Simulation summary

* amorphous In-Ga mixed oxide with a molar In-to-Ga ratio of 2:1, O atom (neighbours Ga at 1.81 Å (which has 4 O), Ga at 1.90 Å (4 O), In at 2.13 Å (6 O); 3.4 Å from the defect) at an O vacancy (charge 0; the missing O was bonded to 1 In and 2 Ga; nearest metals In at 1.5 Å, Ga at 1.9 Å, In at 3.2 Å, Ga at 3.2 Å and Ga at 3.4 Å): HSE06 on r2SCAN geometries (remark: such values missed their lab check; a learned potential made the glass; includes a lasting rearrangement of the glass) quadrupole coupling C_Q of ¹⁷O 5.58 MHz, field-gradient asymmetry η 0.65
* transformation of HF plus Ge(OH)(GeH3)2(OGeH3) into GeH3(OH) plus GeF(OH)(GeH3)2 under aqueous conditions, solutes in molecular (undissociated) form, 1 M in pure water, implicit solvation only: ωB97M-V/SMD//B3LYP-D4 (remark: checked against only a few measurements; the continuum hydrates HF too weakly) Gibbs energy of reaction at 25 °C -38.5 kJ/mol, electronic energy of reaction -30.9 kJ/mol
* ditantalum carbide (Ta2C) [P-3m1], potassium atom occupying a tantalum lattice site, element-rich limits at μ_i = μ_i(pure element) or where a vacancy formation energy reaches zero, other compounds neglected: optB86b-vdW on r2SCAN geometries (remark: not checked against measurements) solution energy (Ta-rich, K from bulk K) 7.37 eV, solution energy (C-rich, K from bulk K) 6.38 eV
* CdTe (F-43m) with Br on 6.25% of the Te sites (9.0×10²⁰ cm⁻³), periodic array of neutral dopants, at the undoped r2SCAN+rVV10 lattice, no spin-orbit coupling: r²SCAN (remark: not checked against measurements) dopant scattering potential for electrons (rms matrix element times cell volume, between states 0.96 Å⁻¹ apart and 1.06 eV from the band edge) 79 eV Å³
* bilayer of GaSe-type GaInS2 (S-Ga-In-S from the bottom) on GaSe-type GaInS2 (S-In-Ga-S from the bottom) in AbbA CbbC stacking, registry given bottom first, anions in caps: HSE06 on r2SCAN+rVV10 geometries (remark: not checked against measurements) theoretical band gap 2.5 eV
* non-crystalline In–Ga–Zn oxide with [In]:[Ga]:[Zn] = 1:3:6, O atom (bonded to 1 Ga and 2 Zn; 3.66 Å from the defect) at an O vacancy holding one H (charge -1; as H on metal; the missing O was bonded to 1 Ga and 3 Zn; nearest metals Zn at 1.5 Å, Ga at 1.7 Å, Zn at 2.0 Å, Zn at 2.3 Å and Ga at 3.4 Å): r²SCAN (remark: not checked against measurements; a learned potential made the glass; metals trap two of the electrons, and in HSE06 such forms are almost never as stable as charge +1; without the cell's charged background, about 0.2 eV higher per unit of positive charge; with the core hole its sign may differ) initial-state O 1s binding-energy shift (relative to its element's mean in the defect-free film) -0.15 eV, initial-state O 1s binding-energy shift (relative to the same atom without the defect) 0.05 eV
* (101) surface of α-cristobalite SiO2 with 4.9 Q³ silanols/nm², band of the O-H stretch of hydrogen-bonded OH bonded to La and Si (one mode per cell) at the reacting site after the step La-O-H* + HfCl4 → La-O-HfCl3* + HCl (earlier: LaCp3 binds at O-H and loses Cp as CpH, then H2O replaces the grafted group's Cp with OH, releasing CpH (twice)), 1.6 nm² per periodic cell: r2SCAN+rVV10 (remark: not checked against measurements; the product may have lower forms) infrared intensity (per cell, field normal to the surface) 440 km/mol
* SiH3 adsorbed on Si-terminated IrSi(011) (axes b < a < c) precovered with 8.9 CH3 per nm², slab cell with a surface area of 1.57 nm²: RPBE//rev-vdW-DF2 (remark: the same calculation in rev-vdW-DF2 missed its lab check on clean surfaces; an adsorbed state may be short-lived; the layer has a lower arrangement that the search missed) change in adsorption energy from the clean surface (positive if weaker) 1.14 eV